Task: estimate the r2SCAN meta-GGA result for trigonal Ag5In2O6 in P-31m, No. 162.
Answer: enthalpy of formation -0.80 eV per atom

In the lab, ZrF4 (monoclinic, C2/c) shows a formation enthalpy of -1911.3 kJ/mol, or -3.9619 eV/atom (298 K).
Q: What does DFT (PBE) give for cubic ZrF4 in Im-3m, No. 229?
A: The enthalpy of formation is -3.59 eV per atom.

Q: What does r2SCAN meta-GGA give for orthorhombic Y2AlSi2 in Immm, No. 71?
A: The enthalpy of formation is -0.78 eV per atom.

Task: estimate the r2SCAN meta-GGA result for hexagonal ReRuP in P-62m, No. 189.
Answer: enthalpy of formation -0.30 eV per atom

Task: estimate the DFT (PBE) result for La4N2Se3 in C2/c.
Answer: enthalpy of formation -1.85 eV per atom

Task: estimate the r2SCAN+rVV10 result for triclinic Hf4TaNb3O18 in P1, No. 1 (spin-paired calculation).
Answer: enthalpy of formation -3.39 eV per atom

Q: What does r2SCAN meta-GGA give for cubic Nb3Ni in Pm-3n, No. 223?
A: The enthalpy of formation is -0.07 eV per atom.

Q: What does r2SCAN meta-GGA give for tetragonal MnPdSb in P4/nmm, No. 129?
A: The enthalpy of formation is -0.40 eV per atom.

Task: estimate the r2SCANh result for trigonal CaMg2N2 in P-3m1, No. 164.
Answer: enthalpy of formation -0.97 eV per atom

Q: What does r2SCANh give for Ba2ZnMoO6 in Fm-3m?
A: The enthalpy of formation is -2.58 eV per atom.

Task: estimate the r2SCAN meta-GGA result for orthorhombic KPaF6 in Cmme, No. 67.
Answer: enthalpy of formation -3.90 eV per atom

Q: What does r2SCAN+rVV10 give for Rb3AlAs2 in Ibam?
A: The enthalpy of formation is -0.64 eV per atom.

Task: estimate the r2SCAN+rVV10 result for rhombohedral Li3RhSi in R-3m, No. 166.
Answer: enthalpy of formation -0.43 eV per atom

In the lab, NbN (phase not stated) shows a formation enthalpy of -246.86 kJ/mol (298 K).
Task: estimate the r2SCAN meta-GGA result for ε-NbN.
Answer: enthalpy of formation -1.33 eV per atom

Task: estimate the r2SCAN meta-GGA result for chalcopyrite In0.5Al0.5As.
Answer: enthalpy of formation -0.51 eV per atom

Q: What does r2SCAN meta-GGA give for rhombohedral Pt5SbTe3Se in R3m, No. 160?
A: The enthalpy of formation is -0.36 eV per atom.